Calculated properties

1L-WS2 covered by amorphous CaO by r²SCAN (remark: a learned potential made the glass; this method failed its lab check) => mass density of the insulator 2.974 g/cm³, optical permittivity of the dielectric 3.377
Pbca ZnAs(001) on Pnma Sr2Si(001) by r2SCAN+rVV10 with HSE06 band edges => VBO (ZnAs relative to Sr2Si) -0.38 eV, CBO (ZnAs relative to Sr2Si) -0.26 eV
AlF6Ga (space group R-3, rhombohedral), Ti incorporated on the Al sublattice (TiAl), at the defect's most favorable μ limit by r2SCAN with HSE06 band edges => formation energy with the Fermi level at midgap -0.94 eV
IrPdPtRh (space group R3m, rhombohedral) by r²SCAN => principal component of the electric field gradient at the platinum site 1.29 ×10²¹ V/m², Pt-site field-gradient asymmetry parameter 0.00